LDA run on In4AlPAs4 (R3m) (remark: doubtful: the gap is so narrow that the bands may be crossed or inverted) finished: calculated energy band gap = 0.13 eV
HISS run on SrBi2Se6 (P-31m) finished: calculated energy band gap = 0.00 eV
HISS run on MnPtBr6 (R-3) finished: calculated energy band gap = 2.64 eV
DD-RSH-CAM run on LaScSe3 (Pnma) finished: calculated energy band gap = 2.60 eV
PBEsol+SOC run on MgHf2C (R-3m) finished: calculated energy band gap = 0.00 eV
HSE06 run on cubic antiperovskite Sr3GeO finished: calculated energy band gap = 0.24 eV
GW (G0W0 from r²SCAN) run on Sr2SiGeO6 (P21), using the Ba2SiGeO6 cell parameters finished: calculated energy band gap = 6.25 eV
HSE06+D3(BJ) run on LiSe3S5 (P1) finished: calculated energy band gap = 0.00 eV
WC run on ScTiMn4 (F-43m), -1% isotropic strain within the (111) plane finished: calculated energy band gap = 0.00 eV
r²SCAN run on Ba4Te3Se (Pm-3m), using the Ba4PoTe3 cell parameters finished: calculated energy band gap = 2.16 eV
r²SCANh run on SrAl2S4 (I422), on the lattice of BaAl2S4 finished: calculated energy band gap = 4.79 eV
GW (G0W0 from r²SCAN) run on Li2SrSiO4 (I-42m) finished: calculated energy band gap = 7.79 eV
HSE06 run on MgCd2ZnO4 (Pm) finished: calculated energy band gap = 2.05 eV
DD-r²SCANH run on chalcostibite CuSbS2 (Pnma), uniaxial ε_[100] = +3%, ε⊥ = 0 finished: calculated energy band gap = 1.41 eV; vs lab value: unstrained CuSbS2 (Pnma): band gap 1.5 eV
HSE06 run on BaCaSbF (P4/nmm) finished: calculated energy band gap = 1.74 eV
HSE06+D3(BJ) run on Sb2Sc2Se3STe2 (Cm) finished: calculated energy band gap = 1.04 eV
LDA run on orthorhombic NaBF4 finished: calculated energy band gap = 7.59 eV
PBEsol run on GeSi3 (Cc), +3% uniaxial strain along [100] finished: calculated energy band gap = 0.00 eV
PBEsol+DMFT run on CMn2 (P-3m1) finished: calculated energy band gap = 0.00 eV
HSE03+SOC run on AgLaY (Cmcm) finished: calculated energy band gap = 0.00 eV
r²SCAN+D3(BJ) run on CsLiGa2S4 (I-4) finished: calculated energy band gap = 2.54 eV
HISS run on ZrSe2 (Pbca) finished: calculated energy band gap = 1.70 eV; vs lab value: ZrSe2 (P-3m1): optical gap 1.2 eV (nominal composition, actually Se-deficient, optical measurements)
HSE06 run on Rh3In (Pm-3m), using the Pt3In cell parameters finished: calculated energy band gap = 0.00 eV
AM05 run on HfV3P2 (I4mm) finished: calculated energy band gap = 0.00 eV